First-principles data

In7GaP4As4 (Pmm2, no. 25)
functional: r2SCAN+D4
calculated max. energy gap near EF: 0.645 eV
calculated energy of the lowest unoccupied state relative to the highest occupied state: 0.645 eV

CuGaGe (110) surface (F-43m, no. 216), 4.1 Å film
functional: DFT-PBEsol
calculated bandgap energy: 0.00 eV

PdNiCu4, thin (110)-oriented layer, about 9 Å thick, with Zn for the outermost Cu
functional: DFT-PBEsol
remark: doubtful
electronic density of states near the Fermi level (within about 0.2 eV): 0.371 states/eV per atom

Fe3Ni2 (100) surface (Pmna, no. 53), 8.0 Å film
functional: DFT-r2SCAN
E_vac − EF: 4.82 eV

FeSO4 (100) surface (Pmn2_1, no. 31), 11.9 Å film
functional: PBEsol+DMFT
remark: not the ground state
maximum long-time d-shell magnetic moment in the paramagnetic phase: 3.886 μB
maximum instantaneous local moment of a d shell: 3.901 μB

Sc3In3Ga2N8 (Cm, no. 8), neutral N vacancy (site 5 of 8), 48-atom cell
functional: r2SCAN+D3(BJ)+SOC
calculated max. energy gap near EF: 1.196 eV
calculated energy of the lowest unoccupied state relative to the highest occupied state: 0.000 eV

CuGa2Te4 (P-42m, no. 111), neutral Ga-on-Cu antisite, 28-atom cell
functional: HISS
electronic density of states near the Fermi level (within about 0.4 eV): 0.302 states/eV per atom

HfZrSn2S8 (I-4m2, no. 119)
functional: DFT-HSE06
ΔEf: -0.91 eV/atom

MnCN2 (R-3m, no. 166), substitutional P on the N site, 1 in 16
functional: optB88-vdW
total spin magnetic moment of the cell: 0.000 μB
largest on-site spin moment: 4.449 μB

SnZn3S4 (P-43m, no. 215)
functional: DFT-r2SCAN
mh* (harmonic average over directions): 0.809 mₑ

Cu6SnWSe8 (I-4m2, no. 119), substitutional Hg on the Cu site, 1 in 12
functional: DFT-HSE06
calculated max. energy gap near EF: 0.833 eV
calculated energy of the lowest unoccupied state relative to the highest occupied state: 0.000 eV

Ta3CrAl2C2 (P3m1, no. 156), neutral Ta vacancy (site 2 of 3), 32-atom cell
functional: PBEsol+DMFT
maximum long-time d-shell magnetic moment in the paramagnetic phase: 0.345 μB
maximum instantaneous local moment of a d shell: 1.993 μB

Mg3Zn3Se4O2 (R32, no. 155)
functional: DFT-r2SCAN
volume: 19.5 Å^3/atom

FeSbTe (P21/c), (001) surface, 11.7 Å film
functional: DFT-r2SCAN
CBM depth below vacuum: 4.72 eV

LiZrRhSn (F-43m), Co substituting for Rh, 1 in 8
functional: SevenNet-0 (machine-learned potential)
substitutional energy: 0.92 eV

cubic Nb3Sn, substitutional Li on the Nb site, 1 in 24
functional: DFT-PBEsol
substitutional energy: 0.48 eV

Ba2TiSnO6 (Pmm2), As substituting for O (site 1 of 5), 1 in 24
functional: DFT-r2SCAN
total spin magnetic moment of the cell: 1 μB
largest on-site spin moment: 0.405 μB

TiZnGa (P-6m2, no. 187), neutral Ga-on-Zn antisite, 36-atom cell, from the pure elements
functional: r2SCAN+SOC
remark: doubtful: it includes the strain energy of another functional's geometry
formation energy E_f: -0.11 eV

Hf3Cr2N5 (I4/mmm, no. 139)
functional: DFT-HSE06
net magnetic moment μ: 0.64 μ_B/atom

La3Mn2N5 (010) surface (Immm, no. 71), 7.5 Å film
functional: DFT-PBEsol
remark: not the ground state
E_surf: 1.32 J/m^2

TiMo2Si2C5 (P3m1), neutral C vacancy (site 2 of 5), 40-atom cell
functional: DFT-PBEsol
electronic density of states near the Fermi level (within about 0.4 eV): 0.486 states/eV per atom

LiBa2RuO6 (110) surface (Fm-3m, no. 225), 8.5 Å film
functional: optB88-vdW
remark: doubtful: it includes the strain energy of another functional's geometry
E_surf: 0.99 J/m^2

ZrCuSn (P-6m2, no. 187), substitutional As on the Sn site, 1 in 12
functional: DFT-HSE06
substitutional energy: -0.39 eV

RuCo4Al4Si (Amm2, no. 38)
functional: PET-OMat-S (machine-learned potential)
S-wave velocity of the polycrystalline material: 4.019 km/s
θD from the mean sound velocity: 583.8 K